DFT results

Q: What does DFT (r2SCAN) give for an In atom occupying an Al lattice site (InAl) (14-fold site) in Al3Fe4Si [P4/mmm, no. 123] (1 in 12) (remark: doubtful: it includes the strain energy of another functional's geometry)?
A: The substitutional energy is 1.98 eV.

Q: What does DFT (r2SCAN) give for CaY3Zr2N6 [C2/m]?
A: The atomic volume is 13.6 Å³ per atom.